DFT results

When Sc3MoO7 (C2221) is calculated with HSE, the calculated band gap E_g is 1.28 eV.

When Ba2ZrTcO6 (Fm-3m) is calculated with r²SCAN, the calculated band gap E_g is 0.95 eV.

We ran HSE on Sr3Os2O9 (R-3m) and found that its calculated band gap E_g is 0.00 eV.

We ran r²SCAN on Fe2CoRh9 (P4/mmm) and found that its calculated band gap E_g is 0.00 eV.

We ran HSE on KLuP2S6 (P-1) and found that its calculated band gap E_g is 3.63 eV.

We ran r²SCAN on Cr2Co3Ir3 (Pm) and found that its calculated band gap E_g is 0.00 eV.

We ran HSE on C9H6BrClO (P21/c) and found that its calculated band gap E_g is 3.71 eV.

When K3Na2I3Br2 (I4/mmm) is calculated with HSE, the calculated band gap E_g is 4.46 eV.

We ran r²SCAN on TaPdAu2 (P21/m) and found that its calculated band gap E_g is 0.00 eV.

When C10H28Cl4P4Si (P-1) is calculated with HSE, the calculated band gap E_g is 4.53 eV.

When SmPuSbI2 (P3m1) is calculated with HSE (remark: 4f levels left out), the calculated band gap E_g is 0.00 eV.

When RbCu3S2 (C2/m) is calculated with HSE, the calculated band gap E_g is 1.54 eV.

When Ag3PuI2F6 (C2/m) is calculated with r²SCAN+U, the calculated band gap E_g is 0.07 eV.

When Tl2UZrO6 (Fm-3m) is calculated with HSE, the calculated band gap E_g is 2.07 eV.

When PtTe2Br (C2/m) is calculated with HSE, the calculated band gap E_g is 0.17 eV.

We ran HSE on YCuSc4S8 (R3m) and found that its calculated band gap E_g is 2.12 eV.